Computed values

We ran PBEsol on a germanium-for-arsenic substitution (Ge_{As}) in orthorhombic Nb₂AsP in Imm2, orthorhombic (20% Ge substitution) (remark: doubtful) and found that its density of states N(E) averaged over approximately E_F ± 0.4 eV is 0.344 states/eV per atom. We ran PBEsol on hexagonal MoSiC₂ in P6₃mc, hexagonal and found that its cell parameter a is 3.092 Å, its c lattice constant is 11.11 Å, its mass density is 5.348 g/cc, its mean nearest-neighbour distance is 1.926 Å and its minimum interatomic distance is 1.875 Å.